Simulation summary

## Hf4ZrSe10 (C2/m, No. 12)
PET-OMAD-S+D3(BJ) (machine-learned potential) results
softest optical mode frequency at q = 0 (negative if unstable): 57.29 cm-1

## FeNiZn2 (P4/mmm, No. 123)
DFT-PBEsol results
softest optical mode frequency at q = 0 (negative if unstable): 144.5 cm-1

## KAl2NbO6 (C2/c)
MACE-MPA-0+D3(BJ) (machine-learned potential) results
softest optical mode frequency at q = 0 (negative if unstable): -25.73 cm-1

## FeNi3P2 (C2/c)
DFT-PBEsol results
remark: doubtful: it relaxed to a cell whose proportions differ from the given one's by over 8%
softest optical mode frequency at q = 0 (negative if unstable): 18.35 cm-1